First-principles data

We ran DFT (r2SCAN) on RuAl3 [#136] and found that its computed E_g^dir is 0.958 eV.
We ran hybrid DFT (HSE06) on the Ag_Cu defect in LaNi4Cu [#216] (substitution level 1/4) and found that its ΔE_sub is -0.02 eV.